## amorphous SiCN:H dielectric whose H atomic fraction is 21% (represented by Si₄₆N₃₂C₂₆H₂₈), reaction Si-H + HBr → Si-Br + H2 of one molecule with one Si-H bond, at one 1.49 Å bond picked for a low transition state, with the attacked Si bonded to H at 1.49, N at 1.77, C at 2.01 and C at 2.08 Å, and the leaving H to 1 Si
PBE0-D3(BJ) on r2SCAN+rVV10 geometries results
remark: the glass is a bond-switching model; this glass's gap and easiest reactions may be those of defects
calculated gamma-point energy gap of the simulation cell before exposure to the molecule: 3.19 eV

## amorphous SiOₓ with x = 1.75 (modelled as Si40O70), reaction Si-O + HBr → Si-Br + H-O of one molecule with one Si-O bond, at one 1.63 Å bond picked as typical, with the attacked Si bonded to 4 O, and the leaving O to 2 Si at an angle of 137° to the bond
PBE0-D3(BJ) on r2SCAN+rVV10 geometries results
remark: the glass is a bond-switching model
calculated gamma-point energy gap of the simulation cell before exposure to the molecule: 6.54 eV
calculated Γ-point electronic gap of the cell in the initial state (molecule in place, not yet reacted): 6.55 eV
calculated transition-state band gap at Γ: 6.19 eV
calculated Γ-point electronic gap of the cell in the reaction's final state: 6.51 eV

## amorphous GeSe, reaction Ge-Se + NH3 → Ge-NH2 + H-Se of one molecule with one Ge-Se bond, at one 2.4 Å bond picked as typical, with the attacked Ge bonded to 4 Se, and the leaving Se to 2 Ge at an angle of 98° to the bond
PBE0-D3(BJ) on r2SCAN+rVV10 geometries results
remark: a learned potential made the glass; a higher saddle may lie on the way
calculated transition-state band gap at Γ: 1.85 eV

## La₂Si₂O₇ in the amorphous state, reaction La-O + H2S → La-SH + H-O of one molecule with one La-O bond, at a representative 2.51 Å La–O bond, with the attacked La coordinated by 8 O, and the leaving O by 1 Si and 3 La at 103°, 106° and 118° to that bond
PBE0-D3(BJ) on r2SCAN+rVV10 geometries results
remark: a learned potential made the glass; the molecule splits at another bond first; the attacked bond doesn't fully break
calculated Γ-point electronic gap of the cell in the reaction's final state: 5.94 eV

## Al₃O₃N in the amorphous state, reaction Al-O + HBr → Al-Br + H-O of one molecule with one Al-O bond, one 1.93 Å bond screened for low product energy, nearest neighbours 5 O for the attacked Al and 3 Al for the leaving O, whose remaining bonds lie 113° and 124° from this one
PBE0-D3(BJ) on r2SCAN+rVV10 geometries results
remark: a learned potential made the glass
calculated gamma-point energy gap of the simulation cell before exposure to the molecule: 5.61 eV

## amorphous InGaZnO4, reaction Ga-O + H2O → Ga-OH + H-O of one molecule with one Ga-O bond, at one 1.91 Å bond picked for a low transition state, with the attacked Ga bonded to 5 O, and the leaving O to 2 Ga and 1 In at angles of 104° and 105° to the bond
PBE0-D3(BJ) on r2SCAN+rVV10 geometries results
remark: a learned potential made the glass
calculated gamma-point energy gap of the simulation cell before exposure to the molecule: 3.34 eV
calculated Γ-point electronic gap of the cell in the initial state (molecule in place, not yet reacted): 3.43 eV
calculated Γ-point electronic gap of the cell in the reaction's final state: 3.42 eV

## GeS₂ in the amorphous state, reaction S-S + HBr → S-Br + H-S of one molecule with one S-S bond, one bond chosen as typical (2.06 Å), attacked S coordinated by 1 S and 1 Ge, leaving S by 1 S and 1 Ge, angle to the bond 102°
PBE0-D3(BJ) on r2SCAN+rVV10 geometries results
remark: a learned potential made the glass; the highest of 2 saddles; a higher saddle may lie on the way
calculated transition-state band gap at Γ: 2.31 eV

## hydrogenated amorphous silicon carbide (a-SiC:H, 42 at.% H, Si₄₀C₄₄H₆₀ cell), reaction Si-C + H2S → Si-SH + H-C of one molecule with one Si-C bond, at a representative 1.9 Å Si–C bond, with the attacked Si coordinated by 4 C, and the leaving C by 2 H and 2 Si at 106°, 108° and 109° to that bond
PBE0-D3(BJ) on r2SCAN+rVV10 geometries results
remark: the glass is a bond-switching model
calculated gamma-point energy gap of the simulation cell before exposure to the molecule: 4.47 eV
calculated Γ-point electronic gap of the cell in the initial state (molecule in place, not yet reacted): 4.45 eV
calculated Γ-point electronic gap of the cell in the reaction's final state: 4.47 eV

## TeO₂ in the amorphous state, reaction Te-O + HF → Te-F + H-O of one molecule with one Te-O bond, single 2.22 Å bond picked for low TS energy, attacked Te 4-fold coordinated by O, leaving O 2-fold coordinated by Te, bond angle at that O 132°
PBE0-D3(BJ) on r2SCAN+rVV10 geometries results
remark: a learned potential made the glass
calculated gamma-point energy gap of the simulation cell before exposure to the molecule: 4.59 eV

## Na₂Si₂O₅ in the amorphous state, reaction Na-O + NH3 → Na-NH2 + H-O of one molecule with one Na-O bond, at a representative 2.24 Å Na–O bond, with the attacked Na coordinated by 5 O, and the leaving O by 1 Si and 3 Na at 86°, 116° and 120° to that bond
PBE0-D3(BJ) on r2SCAN+rVV10 geometries results
remark: a learned potential made the glass
calculated gamma-point energy gap of the simulation cell before exposure to the molecule: 6.20 eV
calculated Γ-point electronic gap of the cell in the initial state (molecule in place, not yet reacted): 5.99 eV

## GeSe₂ in the amorphous state, reaction Ge-Se + HCl → Ge-Cl + H-Se of one molecule with one Ge-Se bond, one bond chosen for product stability, 2.4 Å long, coordination 4 Se at the attacked Ge and 2 Ge at the leaving Se, angle at that Se 79°
PBE0-D3(BJ) on r2SCAN+rVV10 geometries results
remark: a learned potential made the glass
calculated gamma-point energy gap of the simulation cell before exposure to the molecule: 2.39 eV
calculated Γ-point electronic gap of the cell in the initial state (molecule in place, not yet reacted): 2.39 eV
calculated Γ-point electronic gap of the cell in the reaction's final state: 2.38 eV